formula	space group	method	T_c (μ* = 0.10) [K]	T_c (μ* = 0.16) [K]
HfZr₂N₃	No. 164	r2SCAN meta-GGA	16	10